{"formula": "ScSiGeNbTe8", "sg": "Cm", "xc": "PET-OMAD-S (machine-learned potential)", "polycrystalline transverse sound velocity [km/s]": 1.713, "elastic Debye temperature θD [K]": 188.1}
{"formula": "Si3GeC4", "sg": "P-43m", "xc": "GFN1-xTB (tight binding)", "polycrystalline transverse sound velocity [km/s]": 5.936, "elastic Debye temperature θD [K]": 866.7}